Calculated properties

Formula; Symmetry; Case; Method; Computed minimum direct energy gap [eV]
ordered In0.6Ga0.4P; I-4m2; (100) surface, 6.0 Å film; sX-LDA; 1.150